Simulation summary

formula	symmetry	case	method	E_surf [J/m^2]
layered hexagonal MgMoN2 (10-14) surface	-	-	r²SCAN	2.86
Ti3Sn7O20	Cmmm	(110) surface	r²SCAN	1.29
Lu4SiSe3 (001) surface	No. 139	-	r²SCAN	0.73
Er4CdS7	Cm	(201) surface	r2SCAN+rVV10	0.94